Computed values

r²SCAN run on orthorhombic TlCaHfF7 in Cmcm finished: cell volume per atom = 16.2 Å3/atom
HSE06 with spin-orbit coupling run on monoclinic CuNbO3 in C2/m finished: HSE06 lowest direct band gap minus fundamental band gap, both including spin–orbit coupling = 0.05 eV
r²SCAN run on tetragonal ThNi4Be5Si4 in I4/mcm finished: E_f = -0.49 eV atom⁻¹
r2SCAN+rVV10 run on orthorhombic NaCaSb in Pnma finished: E_f = -0.96 eV atom⁻¹
r²SCAN run on monoclinic K3Fe4Ni2As6 in C2/m finished: cell volume per atom = 20.7 Å3/atom
rVV10 run on AsHBr2 in P21 finished: mass per unit volume = 4.11 g/cm^3
HSE run on orthorhombic CsCdAuS2 in Cccm finished: calculated energy band gap = 3.09 eV; vs experiment: CsCdAuS2 (orthorhombic): band gap 3.06 eV
r²SCAN run on Mn3ScCr2O9 in P63cm finished: mass per unit volume = 4.90 g/cm^3, ΔE vs. competing phases = 62 meV per atom, atomisation energy per atom = 5.52 eV atom⁻¹
PBEsol against the same mixture run on hexagonal Ta3C2N in P6_3/mmc, compare: mixture finished: E(compound) − E(competing-phase mixture) in PBEsol = 10 meV per atom
r²SCAN run on RbPO2F2 in Pnma finished: total magnetic moment per atom = 0.00 μ_B/atom
r2SCAN+rVV10 run on tetragonal KBaGaTe5 in I4 finished: mass per unit volume = 5.52 g/cm^3, ΔE vs. competing phases = 25 meV per atom, atomisation energy per atom = 3.27 eV atom⁻¹
a learned potential, quasi-harmonic to first order, on a structure that the potential relaxed and DFT didn't run on rock-salt barium selenide in Fm-3m finished: mean linear thermal expansivity at 300 K calculated with a machine-learned force field (MLFF) = 12.1 ppm/°C, MLIP-predicted mean CLTE, 300 K to 1000 K = 12.3 ppm/°C, MLIP-predicted mode-averaged Gruneisen parameter at T = 300 K = 1.32, MLIP-predicted isochoric thermal pressure coefficient at 300 K = 1.50 MPa/K, linear thermal expansion coefficient along the a axis at 300 K from a machine-learning potential = 12.1 ppm/°C, linear thermal expansion coefficient along the b axis at 300 K from a machine-learned potential = 12.1 ppm/°C